First-principles data

Formula & Symmetry & Case & Functional & Result \\
\hline
tetragonal Sc₃Ni₂Zn & P4/mmm & - & PBEsol+DMFT & maximum PM-phase persistent d-shell moment 0.052 μB; max. instantaneous d moment 1.014 μB; m*/m_band 1.103 \\
AlB2-type VB₂ & P6/mmm & - & PBEsol+DMFT & maximum PM-phase persistent d-shell moment 0.118 μB; max. instantaneous d moment 1.761 μB; m*/m_band 1.189 \\
hexagonal MoN₂ & P6̄m2 & - & PBEsol+DMFT & maximum PM-phase persistent d-shell moment 0.049 μB; max. instantaneous d moment 1.663 μB \\
orthorhombic Ru₃CoNi₂ & Pmmm & on the lattice of Fe3CoNi2 & PBEsol+DMFT & maximum PM-phase persistent d-shell moment 0.391 μB; max. instantaneous d moment 1.542 μB; m*/m_band 1.401 \\
monoclinic Ta₂VN₃ & Cm & - & PBEsol+DMFT & maximum PM-phase persistent d-shell moment 0.074 μB; max. instantaneous d moment 1.661 μB; m*/m_band 1.156 \\
monoclinic Na₂TiCrS₄ & P2/m & - & PBEsol+DMFT & maximum PM-phase persistent d-shell moment 3.270 μB; max. instantaneous d moment 3.474 μB \\
orthorhombic YTi₃ & Cmcm & - & PBEsol+DMFT & maximum PM-phase persistent d-shell moment 0.189 μB; max. instantaneous d moment 1.690 μB; m*/m_band 1.223 \\
tetragonal SrRhGa & P4/nmm & - & PBEsol+DMFT & maximum PM-phase persistent d-shell moment 0.029 μB; max. instantaneous d moment 1.114 μB; m*/m_band 1.030 \\
tetragonal Ta₃PdZn₂ & P4/mmm & - & PBEsol+DMFT & maximum PM-phase persistent d-shell moment 0.016 μB; max. instantaneous d moment 0.849 μB; m*/m_band 1.007 \\
Cr3WSb8 & P422 & -3.6% biaxial strain in the (110) plane, other dimensions held & PBEsol+DMFT & maximum PM-phase persistent d-shell moment 3.269 μB; max. instantaneous d moment 3.559 μB \\
orthorhombic CaNiAu & Imma & - & PBEsol+DMFT & maximum PM-phase persistent d-shell moment 0.094 μB; max. instantaneous d moment 0.944 μB; m*/m_band 1.313 \\
tetragonal Cs₂SrMnI₂Br₄ & I4/mmm & - & PBEsol+DMFT & maximum PM-phase persistent d-shell moment 4.874 μB; max. instantaneous d moment 4.887 μB \\